First-principles data

compound & space group & theory & result \\
\hline
CaYC4 & Cmmm & N12 & wavenumber of the lowest-lying optical phonon at the Brillouin zone centre (negative if imaginary) -145.5 cm⁻¹ \\
CdHgSeTe & Pmm2, no. 25 & GGA-PBEsol & wavenumber of the lowest-lying optical phonon at the Brillouin zone centre (negative if imaginary) 23.25 cm⁻¹; Tr(κL)/3 at 300 K 1.330 W m⁻¹ K⁻¹; average lattice thermal conductivity of the isotopically pure crystal at 300 K 1.335 W m⁻¹ K⁻¹ \\